DFT results

Nb2Pd3 in Immm, -1.5% uniaxial strain along [010] by r²SCAN (remark: without LO-TO splitting) → top zone-centre optical mode 211 cm⁻¹
AgHg2GaSe4 in I-42m by SOGGA (remark: without LO-TO splitting) → top zone-centre optical mode 233 cm⁻¹